Computed values

HSE06 on r²SCAN geometries run on amorphous indium gallium zinc oxide with an atomic ratio of In:Ga:Zn = 1:3:2, H atom (of a hydroxyl; nearest O at 1.003 and 1.63 Å; its O has Ga at 1.95 Å (which has 4 O), Zn at 2.00 Å (5 O), Zn at 2.22 Å (4 O)) at interstitial H (charge +1; as a hydroxyl; nearest metals Ga at 2.3 Å, Zn at 2.4 Å, Zn at 2.5 Å, Zn at 2.7 Å and Ga at 2.9 Å) (remark: such values missed their lab check, which had only other elements; a learned potential made the glass; includes a lasting rearrangement of the glass) finished: nuclear quadrupole coupling constant C_Q of ²H = 0.189 MHz, electric-field-gradient (EFG) asymmetry η = 0.05
r²SCAN+rVV10 with PBEsol's Born charges and ε∞ run on Ruddlesden-Popper Sr5Ti4O13 with 2 Al on Ti sites and 1 O vacancy per 2 formula units, lowest-energy configuration located, stress-free, space-group symmetry C2, ideal Ruddlesden-Popper axes with a ≤ b, clamped single domain at 0 K (remark: this method missed its lab check; the cell is polar, so this may be a frozen ferroelectric's response) finished: mean static dielectric constant ε_0 = 69.6, static dielectric constant along a = 88.8, static permittivity ε_b = 89.5, static dielectric tensor component ε_cc = 30.5
HISS run on B on Si's site with added H near the interface of pseudomorphic Si0.75Ge0.25 on Si(001), 0.7 Å into the Si from interface 1 (remark: one site in one model; a metastable level in HSE06; the passivant doesn't stay bonded at the defect; the same calculation in HSE06 missed its lab check) finished: ε(-1/-2) − E_VBM, Si0.75Ge0.25 = 0.68 eV
RPBE//rev-vdW-DF2 run on Al(CH3)2Cl* → Al(CH3)2* + Cl* on the Al-terminated Al3Ta(110) surface with 8.6 CH3O/nm² preadsorbed, slab area 1.4 × 10⁻¹⁴ cm² per cell (remark: the layer has a lower arrangement that the search missed; the saddle has no imaginary mode on a rigid slab; the surface itself rearranges; the layer rearranges into a higher form than its reference, and a lower one may exist; it binds differently on the clean surface; the clean surface's value is doubtful) finished: transition-state energy relative to that on the clean surface, both referenced to the gas phase = 4.14 eV
rev-vdW-DF2 run on α-cristobalite SiO2(101) with a single-silanol density of 4.9 nm⁻², band of the O-H stretch of hydrogen-bonded OH bonded to La and Si (the higher in wavenumber of 2 such; one mode per cell) at the reacting site before the step La-O-H* + Hf(NMe2)4 → La-O-Hf(NMe2)3* + HNMe2 (earlier: LaCp3 binds at O-H and loses Cp as CpH, then H2O replaces the grafted group's Cp with OH, releasing CpH (twice)), computational cell 1.6 nm² in area (remark: other bonds also changed, which the equation doesn't show) finished: average length of the stretching bonds = 1.003 Å
B3LYP-D4/C-PCM run on third intermediate in the aqueous cleavage of the Si-O bond of Si(OH)F2-OSi(OH)3 (a cluster model of SiO2) by HO2⁻ (keeping its O-O bond), 3 further explicit waters, etchant at 1 mol/L, associative path; at this point: adduct finished: silicon–oxygen separation along the bond to the leaving group = 1.929 Å
PBEsol on HSE06 geometries run on A-La2O3, vacant O site adjacent to substitutional Ge on the La site (Va(O)–Ge(La)), charge 0, spin 1/2, on the O site with 4 La at a mean 2.39 Å, about Cs symmetry, nucleus: La with 7 O at 2.34 to 2.94 Å, 3.89 Å from the atom with the most spin, mean of 2 alike (remark: this charge is never the stable one; the isotropic part lacks core polarization) finished: A_iso(¹³⁹La) = 9.28 MHz, anisotropic HF constant b of ¹³⁹La (defined by A∥ = a + 2b) = 2.42 MHz
HSE run on AlN, substitutional Zr on the Al site adjacent to substitutional Zr on the Al site (Zr(Al)–Zr(Al)), charge +1, spin 1/2, about Cs symmetry, nucleus: Zr with 4 N at 2.04 to 2.09 Å, part of the defect and with the most spin, mean of 2 alike (remark: not checked against measurements) finished: C_Q(⁹¹Zr) = 35.7 MHz, EFG asymmetry (V_xx − V_yy)/V_zz = 0.56
RPBE ΔSCF on r²SCAN+rVV10 geometries run on clean Mo(110), surface Mo atom (bonded to 10 Mo, and to S of the adsorbate; level with the adsorbate-free surface's top heavy atom; one of 4 alike) beside adsorbed atomic S, coverage = 0.89/nm2 finished: Mo 3d5/2 binding energy (referenced to the Fermi level, calibrated to one measured line) = 227.79 eV, ΔBE(Mo 3d5/2) vs. the substrate peak = -0.11 eV
GGA-PBEsol run on single Ti adatom at a densely packed step edge of Pt(100) (remark: the adatom is metastable, as it's lower once it enters or rearranges the surface) finished: adatom energy at the step bottom relative to the terrace = -0.336 eV
r²SCAN run on 2H-WSe2, substitutional Ta on the W site adjacent to substitutional Cl on the Se site (Ta(W)–Cl(Se)), 2H phase, experimental lattice parameters, 0 charge state, Cs symmetry finished: average Cl–W bond length over 2 bonds to the defect Cl = 2.469 Å, total spin magnetic moment = 0 Bohr magnetons
r²SCAN+rVV10//rev-vdW-DF2 run on CH3CH(CH3)OH* → CH3CH(CH2)OH* + H* on acac-precovered Rh(111) (1.9 acac/nm²), 1.57 nm² cell, acac: acetylacetonate (remark: the same calculation in rev-vdW-DF2 missed its lab check on clean surfaces' barriers; any barrier to entering the layer is left out; the slab's lower magnetic state isn't used) finished: energy of the activated complex relative to the reactant in the gas phase = -0.55 eV
r²SCAN ΔSCF on HSE06 geometries run on film of SiO2 on (001) Si0.75Ge0.25 fully strained to Si, Ge atom (bonded to 3 Si at 2.39 to 2.47 Å; 2.0 Å from the defect's centre; 6.6 Å into the Si0.75Ge0.25 from the interface) at a Ge vacancy (charge -1; spin moment 1 μB; 7.7 Å into the Si0.75Ge0.25 from the interface) in a stack (remark: atoms' shifts narrowly missed their lab check; one small model of the interface; the alloy is an ordered stand-in; the mean of any spin-split line) finished: XPS binding-energy shift of Ge 2p from the same atom's defect-free value = -0.79 eV
r²SCAN run on WSi2 [I4/mmm, tetragonal], free-standing 4.09 nm thick (110) film, number of atomic layers N = 18 finished: geometry-optimised interlayer separation (layers 1 and 2 from the top) = 2.247 Å, geometry-optimised interlayer separation (layers 2 and 3 from the top) = 2.275 Å, geometry-optimised interlayer separation (layers 3 and 4 from the top) = 2.270 Å
harmonic transition-state theory on rev-vdW-DF2 run on reaction Sc(MeCp)3* → Sc(cyclo[C(CH2)CHCHCHCH])(MeCp)2* + H* on Al/Sc-terminated Al3Sc(111) precovered with 2.5 CH3CH(CH2)CH3 per nm², slab area 2.03 × 10⁻¹⁴ cm² per cell (remark: this method missed its lab check on clean surfaces' barriers; the surface itself rearranges; the layer rearranges into a higher form than its reference, and a lower one may exist; any barrier to entering the layer is left out; may be too fast, as any rise to the separated fragments isn't counted) finished: common logarithm of the reaction probability per surface collision from the gas phase at 300 °C, layer blocking not included = -3.0
r²SCAN run on Ru2Al3 [I4/mmm, tetragonal], Be diffusion via vacancies, substitutional on the Al site, paired with V_Al (remark: this method missed its lab check) finished: activation energy for diffusion with a frozen-in vacancy concentration = 0.95 eV